Computed values

the reaction Mo((CH3)3CN)2* → Mo(CH3C(CH2)(CH3)N)((CH3)3CN)* + H* on Mo(110) / rev-vdW-DF2 (remark: this method puts whole depositions too far uphill; a ligand is bound by another atom than usual) / energy of reaction with all species adsorbed separately -0.70 eV